AuAgNa2TeSe (Pmm2) was studied in r²SCAN, where its ΔH_mix relative to Na2Ag2TeSe (P4mm) and Na2Au2TeSe (P4mm) equals -8.815 meV per atom.